First-principles data

r²SCAN+rVV10//rev-vdW-DF2 gives the dissociation of adsorbed Ta(CH3OH)(CH3O)3N to adsorbed Ta(CH3O)3N and CH3OH on N-terminated ε-TaN(10-11) (remark: the same calculation in rev-vdW-DF2 missed its lab check) an activation energy from the adsorbed reactant of 0.36 eV.
rev-vdW-DF2 gives atomic I adsorbed on Si-terminated MnP-type RhSi(011) (axes b < a < c) precovered with 12.6 Si per nm² (1.58 nm² cell) (remark: this method missed its lab check on clean surfaces; the search may have missed a lower arrangement of the layer) an adsorption energy E_ads (negative = bound) of -2.56 eV and a weakening of adsorption relative to the clean surface (positive if weaker) of 0.01 eV.